First-principles data

ordered In0.25Al0.75As (space group P-43m, No. 215), Ti_In center, an ordered alloy by r2SCAN (remark: the spin is unsure) -> unpaired electron number in the q = +1 state 0.0, unpaired electron number in the q = 0 state 1, unpaired electron number in the q = -1 state 2, local magnetic moment on the Ti atom in charge state 0, within its PAW sphere 0.90 μ_B, local magnetic moment on the Ti atom in charge state -1, within its PAW sphere 1.51 μ_B
GaAl3P4 (space group P-43m), Re on Al's site, an ordered alloy by r2SCAN (remark: the spin is unsure) -> unpaired electron number in the q = +2 state 2, unpaired electron number in the q = +1 state 1, unpaired electron number in the q = 0 state 0.0, unpaired electron number in the q = -1 state 1, local magnetic moment on the Re atom in charge state +2, within its PAW sphere 1.35 μ_B, local magnetic moment on the Re atom in charge state +1, within its PAW sphere 0.72 μ_B
α-Si3N4, Ti_Si center, on the 6c site with 4 N neighbours at a mean 1.74 Å by r2SCAN (remark: the spin is unsure) -> unpaired electron number in the q = -3 state 1
WO3 (space group P21/c, No. 14), Au_W center by r2SCAN (remark: the spin is unsure) -> unpaired electron number in the q = 0 state 1, unpaired electron number in the q = -1 state 0.0, unpaired electron number in the q = -3 state 0.0, local magnetic moment on the Au atom in charge state 0, within its PAW sphere 0.01 μ_B
Ta3N5 (space group Cmcm), Ag on Ta's site, on the 8f site with 6 N neighbours at a mean 2.09 Å by r2SCAN (remark: the spin is unsure) -> unpaired electron number in the q = +4 state 0.0, unpaired electron number in the q = +2 state 0.0, unpaired electron number in the q = -3 state 1, unpaired electron number in the q = -4 state 0.0, local magnetic moment on the Ag atom in charge state -3, within its PAW sphere 0.29 μ_B
YAG (Y3Al5O12), Cu_Y center by r2SCAN (remark: the spin is unsure) -> unpaired electron number in the q = -1 state 1, unpaired electron number in the q = -2 state 0.0
zinc blende GaP (space group F-43m, No. 216), Re_Ga center by r2SCAN (remark: the spin is unsure) -> unpaired electron number in the q = +1 state 1, unpaired electron number in the q = 0 state 0.0, unpaired electron number in the q = -1 state 1, unpaired electron number in the q = -2 state 0.0, local magnetic moment on the Re atom in charge state +1, within its PAW sphere 0.68 μ_B, local magnetic moment on the Re atom in charge state -1, within its PAW sphere 0.42 μ_B
ordered Ga0.75Al0.25P (space group P-43m, No. 215), Ge_P center, an ordered alloy by r2SCAN (remark: the spin is unsure) -> unpaired electron number in the q = +1 state 2, unpaired electron number in the q = 0 state 1, unpaired electron number in the q = -1 state 0.0, local magnetic moment on the Ge atom in charge state +1, within its PAW sphere 0.40 μ_B, local magnetic moment on the Ge atom in charge state 0, within its PAW sphere 0.21 μ_B
luzonite-type Ga0.75Al0.25As, Ta_Ga center, an ordered alloy by r2SCAN (remark: the spin is unsure) -> unpaired electron number in the q = +2 state 0.0, unpaired electron number in the q = +1 state 1, unpaired electron number in the q = 0 state 2, local magnetic moment on the Ta atom in charge state +1, within its PAW sphere 0.64 μ_B, local magnetic moment on the Ta atom in charge state 0, within its PAW sphere 1.19 μ_B
ordered AlSb0.5As0.5 (space group P-4m2, No. 115), Ni_i center, an ordered alloy by r2SCAN+rVV10 (remark: a lower state may be missing) -> unpaired electron number in the q = +2 state 2, unpaired electron number in the q = +1 state 1, unpaired electron number in the q = 0 state 0.0, local magnetic moment on the Ni atom in charge state +2, within its PAW sphere 1.10 μ_B, local magnetic moment on the Ni atom in charge state +1, within its PAW sphere 0.42 μ_B
HfSiO4 (space group I41/amd), C on O's site by r2SCAN (remark: the spin is unsure) -> unpaired electron number in the q = +2 state 0.0, unpaired electron number in the q = +1 state 1
ordered Mg0.25Zn0.75Se (space group P-43m, No. 215), Si_i center, an ordered alloy by r2SCAN (remark: the spin is unsure; a lower state may be missing; the guest may have taken a host atom's site) -> unpaired electron number in the q = +4 state 0.0
rhombohedral Bi2Se3 (space group R-3m, No. 166), Ni_i center by r2SCAN+rVV10 (remark: a lower state may be missing) -> unpaired electron number in the q = +2 state 2, unpaired electron number in the q = +1 state 1, unpaired electron number in the q = 0 state 0.0, local magnetic moment on the Ni atom in charge state +2, within its PAW sphere 1.31 μ_B, local magnetic moment on the Ni atom in charge state +1, within its PAW sphere 0.79 μ_B
cubic La2O3 (space group Ia-3, No. 206), Pt_La center, on the 24d site with 6 O neighbours at a mean 2.45 Å by r2SCAN (remark: the spin is unsure) -> unpaired electron number in the q = +4 state 3, unpaired electron number in the q = +3 state 2, unpaired electron number in the q = +2 state 1, unpaired electron number in the q = +1 state 0.0, unpaired electron number in the q = 0 state 1, unpaired electron number in the q = -1 state 0.0
zinc blende ZnSe, Rh_Zn center by r2SCAN (remark: the spin is unsure) -> unpaired electron number in the q = +2 state 1, unpaired electron number in the q = +1 state 2, unpaired electron number in the q = 0 state 3, unpaired electron number in the q = -1 state 2, local magnetic moment on the Rh atom in charge state +2, within its PAW sphere 0.65 μ_B, local magnetic moment on the Rh atom in charge state +1, within its PAW sphere 1.30 μ_B
ordered Mg0.5Zn0.5Se (space group P-4m2, No. 115), C_Mg center, an ordered alloy by r2SCAN+rVV10 (remark: the spin is unsure) -> unpaired electron number in the q = +2 state 0.0, unpaired electron number in the q = +1 state 1, unpaired electron number in the q = 0 state 0.0, unpaired electron number in the q = -1 state 1, local magnetic moment on the C atom in charge state +1, within its PAW sphere 0.42 μ_B, local magnetic moment on the C atom in charge state -1, within its PAW sphere 0.20 μ_B
trigonal Te, Co_i center by r2SCAN+rVV10 (remark: a lower state may be missing) -> unpaired electron number in the q = +1 state 2, unpaired electron number in the q = 0 state 1, local magnetic moment on the Co atom in charge state +1, within its PAW sphere 1.72 μ_B, local magnetic moment on the Co atom in charge state 0, within its PAW sphere 1.22 μ_B
h-BN, Cu_i center by r2SCAN+rVV10 (remark: the spin is unsure; a lower state may be missing) -> unpaired electron number in the q = +1 state 0.0, unpaired electron number in the q = 0 state 1, unpaired electron number in the q = -1 state 0.0, local magnetic moment on the Cu atom in charge state 0, within its PAW sphere 0.25 μ_B
Si2CN4 (space group Aea2, No. 41), Ti_i center by r2SCAN (remark: the spin is unsure; a lower state may be missing) -> unpaired electron number in the q = +3 state 1, unpaired electron number in the q = +2 state 2, unpaired electron number in the q = +1 state 1, unpaired electron number in the q = 0 state 0.0, unpaired electron number in the q = -1 state 1, unpaired electron number in the q = -2 state 0.0
cubic SrTiO3 (space group Pm-3m, No. 221), Ag_Ti center by r2SCAN (remark: the spin is unsure) -> unpaired electron number in the q = +1 state 0.0, unpaired electron number in the q = 0 state 1, unpaired electron number in the q = -1 state 2, unpaired electron number in the q = -2 state 1, unpaired electron number in the q = -3 state 0.0, local magnetic moment on the Ag atom in charge state 0, within its PAW sphere 0.35 μ_B
ordered ZnSe0.25S0.75 (space group P-43m, No. 215), Sb_S center, an ordered alloy by r2SCAN (remark: the spin is unsure) -> unpaired electron number in the q = +5 state 0.0, unpaired electron number in the q = +3 state 0.0, unpaired electron number in the q = +2 state 1, unpaired electron number in the q = +1 state 2, unpaired electron number in the q = 0 state 1, unpaired electron number in the q = -1 state 0.0
rhombohedral BaTiO3, La_Ba center by r2SCAN -> unpaired electron number in the q = +1 state 0.0, unpaired electron number in the q = 0 state 1
ordered Hf0.5Zr0.5O2 (space group Cmmm, No. 65), Re_Zr center by r2SCAN (remark: the spin is unsure) -> unpaired electron number in the q = -3 state 0.0, local magnetic moment on the Re atom in charge state +2, within its PAW sphere 0.83 μ_B, local magnetic moment on the Re atom in charge state +1, within its PAW sphere 1.65 μ_B, local magnetic moment on the Re atom in charge state 0, within its PAW sphere 2.48 μ_B, local magnetic moment on the Re atom in charge state -1, within its PAW sphere 1.75 μ_B, local magnetic moment on the Re atom in charge state -2, within its PAW sphere 0.98 μ_B
ordered Sc0.125Al0.875N (space group Cm, No. 8), Mo_i center, an ordered alloy by r2SCAN (remark: the spin is unsure; a lower state may be missing) -> unpaired electron number in the q = -3 state 3, local magnetic moment on the Mo atom in charge state -1, within its PAW sphere 0.67 μ_B
ordered GeSe0.25S0.75 (space group P-1, No. 2), Ru_i center, an ordered alloy by r2SCAN+rVV10 (remark: the spin is unsure; a lower state may be missing) -> unpaired electron number in the q = +2 state 0.0, unpaired electron number in the q = +1 state 1, unpaired electron number in the q = 0 state 0.0, unpaired electron number in the q = -1 state 1, unpaired electron number in the q = -2 state 0.0, local magnetic moment on the Ru atom in charge state +1, within its PAW sphere 0.29 μ_B
ordered In0.75Al0.25As (space group P-43m, No. 215), Pd_i center, an ordered alloy by r2SCAN+rVV10 (remark: the spin is unsure; a lower state may be missing) -> unpaired electron number in the q = +1 state 1, unpaired electron number in the q = 0 state 0.0, local magnetic moment on the Pd atom in charge state +1, within its PAW sphere 0.23 μ_B
Al7BN8 (space group Cm, No. 8), Cd_B center, an ordered alloy by r2SCAN -> unpaired electron number in the q = 0 state 1, unpaired electron number in the q = -1 state 0.0, local magnetic moment on the Cd atom in charge state 0, within its PAW sphere 0.05 μ_B
galena (PbS) (space group Fm-3m), Re on Pb's site by r2SCAN+rVV10 (remark: the spin is unsure) -> unpaired electron number in the q = +2 state 3, local magnetic moment on the Re atom in charge state +2, within its PAW sphere 2.25 μ_B
corundum-type Ga2O3, K_Ga center by r2SCAN -> unpaired electron number in the q = -1 state 1, unpaired electron number in the q = -2 state 0.0
ordered Ga0.125Al0.875N (space group Cm, No. 8), Mn_Al center, an ordered alloy, on the 4b site with 4 N neighbours at a mean 1.89 Å by r2SCAN -> unpaired electron number in the q = +2 state 2, unpaired electron number in the q = +1 state 3, unpaired electron number in the q = 0 state 4, unpaired electron number in the q = -1 state 5, local magnetic moment on the Mn atom in charge state +2, within its PAW sphere 1.97 μ_B, local magnetic moment on the Mn atom in charge state +1, within its PAW sphere 2.82 μ_B
zircon (ZrSiO4), B_i center by r2SCAN (remark: the spin is unsure; a lower state may be missing) -> unpaired electron number in the q = +3 state 0.0, unpaired electron number in the q = +1 state 0.0, unpaired electron number in the q = -1 state 0.0, unpaired electron number in the q = -2 state 1, unpaired electron number in the q = -3 state 0.0, local magnetic moment on the B atom in charge state -2, within its PAW sphere 0.24 μ_B
InAl3P4 (space group P-43m), interstitial Au, an ordered alloy by r2SCAN (remark: the spin is unsure; a lower state may be missing) -> unpaired electron number in the q = +1 state 0.0, unpaired electron number in the q = 0 state 1, unpaired electron number in the q = -1 state 0.0, local magnetic moment on the Au atom in charge state 0, within its PAW sphere 0.00 μ_B